First-principles data

Calculations on the 102 O atoms in amorphous In-Ga-Zn oxide (In:Ga:Zn = 2:3:1) (defect-free, quenched sample 4) with r²SCAN (remark: such values missed their lab check; a learned potential made the glass) yield a site-averaged absolute value of C_Q for ¹⁷O (all O sites) of 4.36 MHz, a mean absolute ¹⁷O quadrupolar coupling constant C_Q over the 72 sites coordinated by 3 metal atoms of 4.97 MHz and a mean absolute ¹⁷O quadrupolar coupling constant C_Q over the 29 sites coordinated by 4 metal atoms of 2.81 MHz.
Calculations on the band of the O-H stretch of weakly hydrogen-bonded OH bonded to Si (one mode per cell) at the reacting site before the step O-MoOCl3* + H2S → O-MoOCl2(SH)* + HCl (earlier: MoOCl4 binds at O-H and loses Cl as HCl) on Q³ α-cristobalite SiO2(101) surface (4.9 SiOH nm⁻²) (1.6 nm² cell) with r²SCAN+rVV10 (remark: such values missed their lab check in r2SCAN+rVV10; rough for a hydrogen-bonded group) yield a Morse-estimated fundamental ν01 of 3603 cm-1.
With r²SCAN, we obtain for a dangling bond on an As atom bonded to three Ga, near the HfO2–GaAs(110) interface (1.2 Å into the GaAs from interface 2, the lower (110) face of GaAs against HfO2, total charge 0, reaction: As-H → bare As + H in a nearby bond) (remark: one path at one site in one model; the bonds that change differ from those named; only H's modes are counted; not checked against measurements) a ZPE(TS) − ZPE(initial state), H isotope of -0.107 eV, a change in forward barrier height due to zero-point energy, deuterated of -0.075 eV, a ΔZPE of the reverse barrier with hydrogen of -0.104 eV, a ΔE_ZPE,rev (D) of -0.074 eV, a zero-point energy correction to the reaction energy, with hydrogen of -0.003 eV and a difference in zero-point energy between products and reactants, with deuterium of -0.002 eV.
Calculations on the reaction cyclo[CH2CH2CH2CH2CH2CH]* → cyclo[CH2CH2CH2CH2CHCH]* + H* on Pt(111) with harmonic transition-state theory on RPBE//rev-vdW-DF2 yield a lg(k_fwd/s⁻¹) at 200 °C of 6.5, a lg(k_fwd/s⁻¹) at 300 °C of 7.7, a lg(k_fwd/s⁻¹) at 400 °C of 8.5 and a log10(k_rev/s⁻¹) at 300 °C, per site at unit coverages of 5.3.
Calculations on substitutional Cu on the Si site at the Si-core vacancy-type Frank partial in hexagonal SiC in #186 (4H polytype, Burgers vector 1/4[0001], line along ⟨11-20⟩, fault plane (0001), lowest core structure found, one defect per 12.3 Å of line) with r²SCAN (remark: this method missed its lab check in Si; the clean core has a lower form, which was corrected for) yield a dislocation binding energy of the defect with charge -1, positive if attractive of 2.98 eV and a dislocation binding energy of the defect with charge 0, positive if attractive of 3.12 eV.
Calculations on In2O3 (Ia-3) with H on 1.04% of the O sites (4.8×10²⁰ cm⁻³) (periodic array of neutral dopants, at the undoped r2SCAN lattice, no spin-orbit coupling) with LAK on r²SCAN geometries (remark: not checked against measurements) yield a band velocity at EF normalised to the undoped value after correction for band folding by the dopant array of 0.95, an unfolded-band spectral weight at kF of 96 %, a H-projected weight of the band at EF of 0.5 % and a site-projected band weight at the Fermi surface (replaced atom, before doping) of 0.4 %.
Calculations on a neutral Te atom on Si's site in H-covered Si(001)-2×1, strained by −3.0% in its plane (2.22 nm² cell) with HSE06-D3(BJ)//r²SCAN+rVV10 (remark: r2SCAN+rVV10 missed its lab check; its electronic state is in doubt) yield a segregation energy, layer 9 → top layer, referenced to ½ H2 for the H released from that site, negative if favourable of -1.66 eV.
Calculations on Mo substituting for Ru at the Σ3 (111)[1-10] symmetric tilt grain boundary in CsCl-type RuAl (1.62 solute atoms per nm²) with RPBE (remark: not checked against measurements) yield a segregation energy relative to the equivalent site in bulk RuAl (negative if bound), most stable site of -0.75 eV.
Calculations on the saddle point for the gas-phase Ga(CH3)3 + O → Ga(CH2)(CH3)2 + OH abstraction reaction (triplet path) with ωB97X-D3(BJ) yield a d(C–H) of the breaking bond of 1.30 angstrom, a Mayer bond order for the C-H bond being cleaved of 0.53, an O···H separation in the nascent bond of 1.19 angstrom and a Mayer bond order between the bond-forming O and H atoms of 0.46.
Calculations on the point defect Mn_i in α-Al2O3 in #167 (charge +3, 2 unpaired electrons, no free-carrier scattering, averaged over directions) with r²SCAN + T-matrix and Boltzmann transport (remark: this method missed its lab check on dopants that give free carriers; the defect's scattering is probably a little low; leaves out scattering by the defect's spin or reorientation) yield a defect density required to reduce the lattice thermal conductivity by 10% at 300 K of 2.4e+19 per cm³ and a defect density required to reduce the lattice thermal conductivity by 50% at 300 K of 3.7e+20 per cm³.
With r²SCAN ΔSCF on r²SCAN+rVV10 geometries, we obtain for a surface Zr atom (bonded to 6 O, and to S of the adsorbate; 1.3 Å below the adsorbate-free surface's top heavy atom) beside reacted BuSH (split into C4H9S (on Zr) and H (on O)) on clean m-ZrO2(-111) (coverage 0.75 per nm²) (remark: its lab check passed, but had no case like this; its calibration, in a metal, may not carry over; other products may be lower; less sure for a transition metal in a compound) a binding energy Eb of the zirconium 3d5/2 level with respect to the vacuum level of the surface without adsorbates (calibrated to one measured line) of 186.49 eV.
Calculations on an ordered monolayer of the carboxylic acid C13H26O2 (R-COOH → RCOO* + ½ H2, R = dodecyl) on bare CoSi2(111), ending in a Si-Co-Si trilayer with optB88-vdW on rev-vdW-DF2 geometries (remark: this kind of calculation missed its lab check; at one density or more, includes a rearrangement of the surface) yield a surface coverage that minimizes the energy per molecule (out of 3.28, 4.1 and 5.47) of 4.10 molecules/nm².
Calculations on the Ia-3 phase of In2O3 with yttrium incorporated at 1.56% of its indium sites (4.8×10²⁰ dopants per cm³) (periodic array of neutral dopants, site beside 6 O, at the undoped r2SCAN lattice, site symmetry 2, no spin-orbit coupling) with TASK on r²SCAN geometries (remark: the same calculation in HSE06 missed its lab check; another form is close in energy, and other methods may prefer it) yield a calculated doping-induced band gap change between the host-like band edges of 0.056 eV.
With rev-vdW-DF2, we obtain for Zn(C2H5)2 adsorbed on Ru(0001) precovered with 4.9 C2H5 per nm² (1.02 nm² cell) (remark: this method missed its lab check on clean surfaces; an adsorbed state may be short-lived; the layer has a lower arrangement that the search missed; the search may have missed a lower arrangement of the layer) an adsorption energy E_ads (negative = bound) of -1.00 eV.
With HSE06, we obtain for a nearest-neighbor Ca_Al–Ge_Al pair in wurtzite AlN (charge -1, spin 1/2, about C1 symmetry, nucleus: Al with 4 N at 1.83 to 1.90 Å, 3.27 Å from the atom with the most spin) (remark: this charge is never the stable one; the isotropic part lacks core polarization) an isotropic ²⁷Al HFCC of 26.4 MHz and an axial part b of the aluminum-27 hyperfine interaction (A∥ = A_iso + 2b) of 2.35 MHz.
Calculations on an ordered monolayer of the phosphonic acid C12H27O3P (R-PO(OH)2 → RPO3* + H2, R = dodecyl) on unmodified rhodium (111) with rev-vdW-DF2 (remark: not checked against measurements; a small difference, which magnifies errors) yield an incremental reaction energy per added molecule (3.22 → 4.02 nm⁻², negative if exothermic) of -2.0 eV and an incremental reaction energy per added molecule (4.02 → 4.60 nm⁻², negative if exothermic) of -1.3 eV.